[rev-vdW-DF2] H-transfer step from adsorbed CCHCHCHCC to the Ru(10-15) surface, CCHCHCHCC* → CCHCCHCC* + H* (remark: this method missed its lab check; the barrier may be far too high, as the path may not begin at the reactant's lowest pose): energy barrier for the surface reaction from the adsorbed initial state = 1.48 eV